Simulation summary

r2SCAN with HSE06 band edges predicts that the oxygen vacancy in SrSeO3 (P2_1/m, no. 11) (2e site at (0.83, 0.25, 0.89), most favorable growth conditions for the defect) (remark: further charges may be stable) has a formation energy for E_F in the middle of the band gap of 1.05 eV.

HSE06 gives the (001) surface of Hf2NiRuSb2 (I-42d) (ending in NiRu over Hf2Sb2, from the bulk band edges) an electron affinity (EA) of 3.41 eV.

r2SCAN with HSE06 band edges gives Sr on Ag's site in AgBiS2 (R-3m) (remark: further charges may be stable) a (+/0) CTL above the VBM of 1.11 eV and a (+/0) CTL below the CBM of 0.00 eV.

HSE06 predicts that lithium at an interstitial site in 1T-PtS2 has a (+/0) CTL above the VBM of 1.20 eV and a (+/0) CTL below the CBM of 0.02 eV.

r²SCAN gives MgCuAs (P4/nmm, no. 129) a distance between the nearest copper and arsenic atoms of 2.54 angstrom and a distance between the nearest magnesium and arsenic atoms of 2.67 angstrom.

r2SCAN with HSE06 band edges gives an oxygen-on-fluorine antisite in Ba2InO3F (P4/nmm, no. 129) (remark: further charges may be stable) a full width at half maximum of the emission band at room temperature for electron capture at charge 0 of 0.59 eV.

HSE06 predicts that a random solid solution of CuAl0.35In0.65Te2 (I-42d, no. 122) has a theoretical E_gap of 1.39 eV.

HSE06 predicts that a (001)-oriented surface of Cu2In2Te3S (C2, no. 5) (outermost layer half a plane of Te, subsurface Cu, from the bulk band edges) has an electron affinity (EA) of 4.44 eV.

r2SCAN+rVV10 with HSE06 band edges gives a cadmium-on-indium antisite in CdInAsS (R3m, no. 160) a (0/-) CTL above the VBM of 0.05 eV and a (0/-) CTL below the CBM of 0.87 eV.

HSE06 predicts that a (11-20)-oriented surface of Ag3CuO2 (R-3m, no. 166) (outermost layer half a plane of Ag, subsurface AgCuO2, from the bulk band edges) has an electron affinity (EA) of 3.56 eV.

HSE06 predicts that a (100)-oriented surface of thiospinel MnCr2S4 (outermost layer half a plane of Mn, subsurface 2 S, from the bulk band edges) has an electron affinity (EA) of 4.68 eV.

DD-RSH-CAM predicts that the selenium vacancy in Cu2Ga2Se3S (C2, no. 5) (at (0, 0.74, 0), Wyckoff 2a) (remark: further charges may be stable) has a (2+/0) CTL above the VBM of 0.45 eV, a (2+/0) CTL below the CBM of 1.63 eV, a (0/2-) CTL above the VBM of 1.75 eV and a (0/2-) CTL below the CBM of 0.32 eV.

HSE06 gives a (010)-oriented surface of LaMo2SbO9 (C2/c, no. 15) (outermost layer 2 Sb, subsurface 2 O, 2 O and 6 O, from the bulk band edges) an ionization energy of 6.97 eV.

r2SCAN with HSE06 band edges gives the arsenic vacancy in Ca3Al2As4 (C2/c, no. 15) (8f site at (0.15, 0.09, 0.94)) (remark: further charges may be stable) a ZPL energy for hole capture by the 0 charge state of 1.00 eV, a lattice reorganization energy λ (h⁺ capture, initial q = 0) of 0.38 eV, an avg. phonon energy (h⁺ capture at q = 0) of 25 meV, a Huang–Rhys factor (lower bound) for hole capture in the 0 charge state of 15.4, a classical activation energy for non-radiative capture of a hole by the defect with charge 0 of 0.24 eV and an emission peak energy for radiative hole capture in charge state 0 of 0.61 eV.

r2SCAN with HSE06 band edges gives silicon on the phosphorus site in arsenopyrite-type RhP2 (P2_1/c, no. 14) (4e site at (0.17, 0.12, 0.81), most favorable growth conditions for the defect) a formation energy for E_F in the middle of the band gap of 0.65 eV.

r²SCAN predicts that a (010)-oriented surface of Cu2CdSnSe3S (Cm, no. 8) (outermost layer half a plane of Cu2Se2, subsurface CdSnSeS) has a mean in-plane tensile surface stress of 0.1 N/m.